Computed values

Compound  Space group  System  Theory  Result
MnFe2Ni9  Cmmm  -  MEAM (force field)  bulk modulus 183 GPa
CoPt3GeSi3  No. 6  +0.75% uniaxial strain along [100]  PBE  first-shell Ge bond distance (max.) 2.672 angstrom; strain averaged over the two transverse directions -0.265 %
In2AsP  P-4m2  -  PET-OMat-S+D3(BJ) (machine-learned potential)  cell volume per atom 27.0 Å3/atom
Ag2NiSn  Fm-3m  on the lattice of Cu2NiSn  LDA  calculated band gap 0.00 eV
Sc2YN3  I4/mmm  -  LDA  cell volume per atom 12.0 Å3/atom
GeSi2  No. 119  +0.5% biaxial strain in the (001) plane  PBEsol  relative change in the (001) interplanar spacing -0.397 %
PtPdSi2  No. 4  on the lattice of CoPdSi2  r²SCAN  mean distance to the closest neighbouring atom 2.353 angstrom; average Pt-site bond length (13 nearest neighbors) 2.666 angstrom
Co4Ni3Cu  No. 47  at 6 GPa  LDA  unit cell dimension a 3.375 angstrom; length of lattice vector b 3.484 angstrom; c-axis lattice parameter 6.753 angstrom; density 9.943 g cm⁻³; mean distance to the closest neighbouring atom 2.379 angstrom; smallest first-neighbour distance of copper 2.407 angstrom